Calculated properties

DFT (PBEsol) predicts that substitutional Be (Be_Nb) in body-centered cubic Nb (remark: this method makes the host too soft in shear; this method missed its lab check) has a slope of the formation energy with tensile biaxial strain in the (110) plane of 39 meV/% and a slope of the formation energy with tensile strain under uniaxial stress along [100] of 24 meV/%.